Formula  System  Method  Remark  Isotropic ¹¹⁵In hyperfine coupling [MHz]  Principal ¹¹⁵In hyperfine value (smallest in size) [MHz]  Principal ¹¹⁵In hyperfine value (middle in size) [MHz]  Principal ¹¹⁵In hyperfine value (largest in size) [MHz]
underdense amorphous InGaZnO4 of density 5.24 g/cm³  In atom (neighbours O at 2.06, 2.13, 2.18, 2.19, 2.26 and 2.46 Å; nearest metal Zn at 2.97 Å; 5.59 Å from the defect) at an O vacancy (charge +1; the missing O was bonded to 2 In and 1 Ga; nearest metals In at 1.9 Å, In at 2.0 Å, Ga at 2.1 Å, Ga at 2.9 Å and In at 3.5 Å)  r²SCAN  not checked against measurements; a learned potential made the glass; this method's Ga and In couplings were 30 to 70% too small in two measured radicals; the isotropic part lacks core polarization; this form is never the stable one in HSE06  107  104  104  113